Computed values

r²SCAN predicts that Na2TlPS4 [I-42m, No. 121] has an E_form of -0.88 eV/atom.